{"compound": "CoRhSe3", "space_group": "R-3", "method": "r2SCAN+rVV10", "shear modulus [GPa]": 65, "modulus of elasticity in tension [GPa]": 166}